Relaxed structures from a DFT study of the reaction SiCl3* → SiCl2* + Cl* (decomposition of an adsorbed fragment; the group's Cl moves to a surface Ge atom that is two bonds from its site, and its Si atom bonds to a surface Ge atom that is two bonds from its site) at the two atoms of one dimer (Ge-SiCl3 and Ge-Cl) on otherwise clean Ge(001)-2×1

They can include metastable forms and reference structures, such as a clean host or a free molecule. Learned potentials proposed many of the starting structures, and made any amorphous part.

A slab (Cl4Ge112H32Si), relaxed in r2SCAN+rVV10 with the first 64 atoms held:
149
Lattice="16.001 0 0 0 16.001 0 0 0 25" pbc="T T F"
H 2 0.829 6
H 6 0.829 6
H 10.001 0.829 6
H 14.001 0.829 6
H 2 3.171 6
H 6 3.171 6
H 10.001 3.171 6
H 14.001 3.171 6
H 2 4.829 6
H 6 4.829 6
H 10.001 4.829 6
H 14.001 4.829 6
H 2 7.171 6
H 6 7.171 6
H 10.001 7.171 6
H 14.001 7.171 6
H 2 8.83 6
H 6 8.83 6
H 10.001 8.83 6
H 14.001 8.83 6
H 2 11.172 6
H 6 11.172 6
H 10.001 11.172 6
H 14.001 11.172 6
H 2 12.83 6
H 6 12.83 6
H 10.001 12.83 6
H 14.001 12.83 6
H 2 15.172 6
H 6 15.172 6
H 10.001 15.172 6
H 14.001 15.172 6
Ge 2 2 7
Ge 6 2 7
Ge 10.001 2 7
Ge 14.001 2 7
Ge 2 6 7
Ge 6 6 7
Ge 10.001 6 7
Ge 14.001 6 7
Ge 2 10.001 7
Ge 6 10.001 7
Ge 10.001 10.001 7
Ge 14.001 10.001 7
Ge 2 14.001 7
Ge 6 14.001 7
Ge 10.001 14.001 7
Ge 14.001 14.001 7
Ge 0 2 8.414
Ge 4 2 8.414
Ge 8.001 2 8.414
Ge 12.001 2 8.414
Ge 0 6 8.414
Ge 4 6 8.414
Ge 8.001 6 8.414
Ge 12.001 6 8.414
Ge 0 10.001 8.414
Ge 4 10.001 8.414
Ge 8.001 10.001 8.414
Ge 12.001 10.001 8.414
Ge 0 14.001 8.414
Ge 4 14.001 8.414
Ge 8.001 14.001 8.414
Ge 12.001 14.001 8.414
Ge 4.025 0.004 9.835
Ge 7.947 0.003 9.838
Ge 11.993 0.007 9.838
Ge 15.941 0.001 9.821
Ge 4.055 3.991 9.815
Ge 7.98 3.994 9.817
Ge 12.07 3.986 9.807
Ge 15.995 3.997 9.821
Ge 4.011 8.007 9.815
Ge 7.955 8.005 9.821
Ge 12.042 8.015 9.802
Ge 15.958 8.003 9.816
Ge 4.062 11.998 9.833
Ge 7.975 12.001 9.829
Ge 12.027 11.993 9.843
Ge 15.98 12.001 9.829
Ge 1.97 -0.001 11.145
Ge 2.033 4.002 11.148
Ge 10.039 3.96 11.108
Ge 1.977 8.001 11.15
Ge 10.015 8.041 11.112
Ge 9.963 0.025 11.203
Ge 2.026 12.002 11.15
Ge 9.99 11.986 11.19
Ge 13.966 0.001 11.317
Ge 6.014 3.976 11.311
Ge 14.033 3.993 11.311
Ge 5.968 8.014 11.302
Ge 13.992 8.008 11.307
Ge 14.01 11.997 11.33
Ge 5.984 0.012 11.357
Ge 6.03 12 11.353
Ge 10.104 5.995 12.366
Ge 1.988 1.999 12.533
Ge 2.023 6.001 12.539
Ge 1.992 10.001 12.54
Ge 1.996 14.004 12.541
Ge 9.916 2.045 12.61
Ge 9.945 9.979 12.585
Ge 9.942 13.999 12.557
Ge 5.971 6 12.708
Ge 14.056 6 12.745
Ge 6.009 2.015 12.843
Ge 14.006 1.999 12.781
Ge 5.983 9.978 12.812
Ge 14.009 9.995 12.79
Ge 5.997 14.009 12.814
Ge 14.011 14.005 12.78
Ge 8.166 6.005 13.767
Ge 11.944 5.963 13.99
Ge 0.078 1.859 14.134
Ge 3.894 2.126 14.131
Ge 11.91 2.06 14.116
Ge 3.937 5.861 14.136
Ge 0.105 6.125 14.123
Ge 0.084 9.854 14.142
Ge 11.893 10.017 14.084
Ge 3.898 10.122 14.139
Ge 3.906 13.865 14.142
Ge 11.91 13.954 14.1
Ge 0.084 14.122 14.136
Ge 8.053 9.912 14.2
Ge 8.082 14.136 14.152
Ge 8.07 1.966 14.272
Ge 0.98 3.99 14.906
Ge 3.02 7.984 14.923
Ge 0.98 11.988 14.92
Ge 3.002 15.995 14.923
Ge 10.916 0.009 14.969
Ge 11.247 7.944 15.229
Ge 11.211 4.07 15.35
Ge 8.691 4.197 15.335
Ge 8.692 12.028 15.308
Ge 8.744 7.778 15.362
Ge 11.225 11.984 15.404
Ge 3.365 3.994 15.747
Ge 8.552 0.001 15.803
Ge 0.621 7.982 15.76
Ge 3.371 11.994 15.759
Ge 0.609 15.993 15.753
Si 8.137 5.988 16.934
Cl 6.08 6.066 17.174
Cl 12.089 7.886 17.249
Cl 7.94 12.035 17.362
Cl 8.981 5.954 18.803
